DFT results

| compound | symmetry | case | theory | remark | avg. 1NN radial relaxation around the defect (+ outward, − inward) [Å] | greatest distance moved by any host atom [Å] |
|---|---|---|---|---|---|---|
| VW2N3 | Amm2 | neutral point defect Va_{W} (site 1 of 2), 30-atom cell | DFT (r2SCAN) | - | 0.069 | 0.091 |
| GeSiN2O | P21 | neutral point defect Va_{O}, 30-atom cell | DFT (PBEsol) | - | -0.256 | 0.374 |
| ordered VW0.5Mo0.5S4 | Pmm2 | neutral point defect W_{V} (site 1 of 2), 24-atom cell | PBE+D3(BJ) | - | 0.044 | 0.048 |
| GeTi2VO8 | Cmm2 | neutral point defect Va_{O} (site 3 of 4), 24-atom cell | DFT (PBE) | - | 0.290 | 0.429 |
| ordered Ge1.5Si1.5N4 | Imm2 | neutral point defect Va_{N} (site 3 of 4), 28-atom cell | DFT (PBE) | - | 0.008 | 0.164 |
| ordered Ga0.25Al0.75N | P-42m | neutral point defect Va_{Al} (site 1 of 2), under -3% of biaxial strain in the (001) plane, 32-atom cell | DFT (PBEsol) | - | 0.172 | 0.173 |
| Ta2VC3 | I4/mmm | neutral point defect Va_{C} (next to 5 Ta and 1 V), 30-atom cell | DFT (PBEsol) | - | 0.074 | 0.138 |
| Pb3SSeTe | P3m1 | neutral point defect S_{Se}, 24-atom cell | DFT (PBE) | - | -0.051 | 0.058 |
| InGaAlN3 | P3m1 | neutral N vacancy (next to 1 Al and 3 In), 36-atom cell | DFT (PBEsol) | - | -0.066 | 0.210 |
| TaNb2CN2 | Immm | neutral point defect Va_{Nb}, 30-atom cell | DFT (r2SCAN) | doubtful: the cells may differ in a second way, such as a distortion that only some of them made, so their differences needn't come from the stated change | 0.025 | 0.169 |
| GeSi6 | Cm | neutral Ge vacancy (site 1 of 2), 42-atom cell | DFT (r2SCAN) | - | -0.328 | 0.650 |
| Mg3La3TlGa2 | P3 | neutral Ga-on-Mg antisite, 27-atom cell | DFT (PBE) | - | -0.019 | 0.079 |